DFT results

At the RPBE//rev-vdW-DF2 level, AlHI2* → AlI2* + H* on Al/Co-terminated CoAl(110) (remark: only an estimate, as no saddle converged) shows a TS energy vs. gas-phase reactant of -2.14 eV.

According to RPBE//rev-vdW-DF2, *N2H4 → *NH2NH + *H on NH*-precovered Mo(110), 7.1 NH* nm⁻² (slab cell with a surface area of 1.12 nm²) (remark: the layer has a lower arrangement that the search missed; the layer rearranges into a higher form than its reference, and a lower one may exist; the search may have missed a lower arrangement of the layer; any barrier to entering the layer is left out) has a TS energy vs. gas-phase reactant of 0.59 eV.

At the RPBE//rev-vdW-DF2 level, SiF3I* → SiF3* + I* on Ru/Si-terminated RuSi(110) with the CsCl structure shows a TS energy vs. gas-phase reactant of 0.69 eV.

According to rev-vdW-DF2, the reaction CO2* → CO* + O* on Al/Ni-terminated NiAl(110) precovered with 4.3 CO per nm² (slab cell with a surface area of 0.94 nm²) (remark: this method missed its lab check on clean surfaces' barriers; any barrier to entering the layer is left out; the saddle is mainly another motion than the bond's breaking) has a TS energy vs. gas-phase reactant of -0.25 eV.

At the RPBE//rev-vdW-DF2 level, the reaction Hhfac* → hfac* + H* on Cu(111) (Hhfac: hexafluoroacetylacetone (enol), hfac: hexafluoroacetylacetonate) shows a TS energy vs. gas-phase reactant of 1.41 eV.

According to RPBE//rev-vdW-DF2, the elementary step SiI3N(C(CH3)(NCH(CH3)2))(CH(CH3)2)* → SiI2N(C(CH3)(NCH(CH3)2))(CH(CH3)2)* + I* over CoSi2(111) with Si termination has a TS energy vs. gas-phase reactant of 1.63 eV.

According to optB88-vdW//rev-vdW-DF2, the reaction Rh(acac)3* → Rh(CH3C(O)CHC(CH2)O)(acac)2* + H* on Rh(111) precovered with 5.1 H per nm² (1.57 nm² cell, acac: acetylacetonate) (remark: the same calculation in rev-vdW-DF2 missed its lab check on clean surfaces' barriers; any barrier to entering the layer is left out) has a TS energy vs. gas-phase reactant of -1.88 eV.

According to optB88-vdW//rev-vdW-DF2, the reaction Ru(EtCp)(dmpd)* → Ru(CH3C(CH)CHC(CH2)CH3)(EtCp)* + H* on Ru(0001) precovered with 10.1 H per nm² (1.59 nm² cell, dmpd: 2,4-dimethylpentadienyl) (remark: the same calculation in rev-vdW-DF2 missed its lab check on clean surfaces' barriers; the search may have missed a lower arrangement of the layer; any barrier to entering the layer is left out) has a TS energy vs. gas-phase reactant of -0.52 eV.